With r²SCAN+rVV10, we obtain for glassy SbS (atomic ratio Sb:S = 38:62) (remark: this method failed its lab check; its conductivities tend to be low) a Allen-Feldman thermal conductivity at 300 K of 0.190 W/(m K).